1. unmodified β-Ga2O3(010) surface, reaction GaCl3* + N2H4(g) → GaCl3(N2H4)* at a top Ga atom (originally bonded to 3 O), in-plane supercell area: 1.37 nm2: HSE06-D3(BJ)//r2SCAN+rVV10 (remark: not checked against measurements; a state may be metastable; the surface is metastable, as it has a lower form) reaction energy of the ligand uptake step -1.57 eV
2. argutite (GeO2), complex formed by Si replacing Ge and Al replacing Ge, charge 0, spin 1/2, about Cs symmetry, nucleus: O with 1 Si at 1.78 Å and 2 Ge at 1.90 to 1.95 Å, 2.54 Å from the atom with the most spin, mean of 2 alike: HSE06 smallest-magnitude principal value of the ¹⁷O hyperfine tensor 2.19 MHz, oxygen-17 hyperfine interaction tensor eigenvalue with the middle absolute value 2.35 MHz, ¹⁷O A-tensor eigenvalue of largest magnitude -15.1 MHz, core spin-polarisation contribution to A_iso(¹⁷O) 4.58 MHz